Computed values

CCd₂F₂N₂ [P2/m, no. 10] by DFT-HSE06 -> theoretical band gap 3.17 eV
GdHg₂ [P6/mmm, no. 191] by r2SCAN+rVV10 -> volume 23.6 Å³/atom
MoRe₂S₄ [P-1, no. 2] by DFT-r2SCAN -> volume 19.4 Å³/atom
NiP₃Si₂ [Imm2, no. 44] by DFT-r2SCAN -> volume 17.1 Å³/atom
BaPtSn3 [I4mm] by DFT-PBE -> magnetic moment 0.00 μB/atom
MgS [R3m, no. 160] by DFT-r2SCAN -> formation energy -1.50 eV/atom [lab value: MgS (Fm-3m): formation enthalpy = -346 kJ/mol (298.15 K)]
cubic Cl₃CsSr [Pm-3m, no. 221] by r2SCAN0 -> theoretical band gap 7.46 eV
S₈Ta₃Ti [R3m, no. 160] by r2SCAN+rVV10 (remark: the magnetic order is undecided) -> largest atomic moment 0.28 μB, magnetisation 0.05 T, size of the spin polarisation at Fermi level 50 %, lead of parallel spins over the best other order 1 meV per magnetic atom